{"compound": "tetragonal LuPd₅Al₂", "space_group": "I4/mmm, no. 139", "method": "optB86b-vdW", "density of states within about 0.2 eV of the Fermi energy [states/eV per atom]": 0.255}